DFT results

Compound, System, Method, Result
reactant complex of the gas-phase ligand exchange RuOF4 + SiH3N(CH3)2 → RuO(N(CH3)2)F3 + SiH3F, spin singlet, ωB97X-D3(BJ), Si-F distance (bond that the reaction forms) 2.15 Å; Si-F Mayer bond order (bond that the reaction forms) 0.28
gaseous SiF(NCO)⁻, "doublet, anion of: fluoro(isocyanato)silicon", ωB97X-D3(BJ), Si-F distance 1.682 Å; Si-N distance 1.836 Å; F-Si-N angle 96 degrees
HfF4 + SiH2Cl2 → HfClF3 + SiH2ClF ligand-exchange transition state in the gas phase, singlet PES, ωB97X-D3(BJ), Si-F distance (forming bond) 1.80 Å; Si-F Mayer bond order (forming bond) 0.61
gaseous SiF2(NEtMe), name: (ethylmethylamido)difluorosilicon, ωB97X-D3(BJ), Si-F distance (center to ligand) 1.605 Å; Si-N distance 1.701 Å; F-Si-F angle 108 degrees; F-Si-N angle 108 degrees